DFT results

Task: estimate the r2SCAN meta-GGA result for an In atom (bonded to 6 O; to 5 O without the defect; 2.63 Å from the defect) at interstitial H (charge +1; as a hydroxyl; nearest metals In at 2.6 Å, Zn at 2.7 Å, In at 2.8 Å, Ga at 3.0 Å and In at 3.1 Å) in a-InGaZnO4 at a low density of 5.53 g/cm³ (remark: not checked against measurements; a learned potential made the glass; without the cell's charged background, about 0.2 eV higher per unit of positive charge; with the core hole its sign may differ).
Answer: initial-state In 1s core-level shift (CLS) from the mean In binding energy in the defect-free film -0.18 eV and In 1s binding energy shift without final-state effects, relative to the same atom in the absence of the defect 0.12 eV